Calculated properties

HSE06 on r²SCAN geometries gives an O atom (bonded to 2 In and 1 Ga; 3.29 Å from the defect) at an O vacancy (charge 0; the missing O was bonded to 2 Ga and 1 Zn; nearest metals Zn at 1.6 Å, Ga at 1.8 Å, Ga at 1.8 Å, Zn at 3.2 Å and In at 3.4 Å) in amorphous InGaZnO4 cooled from the melt at 270 K/ps (remark: such values missed their lab check; a learned potential made the glass) a ¹⁷O quadrupolar coupling constant C_Q of 4.66 MHz.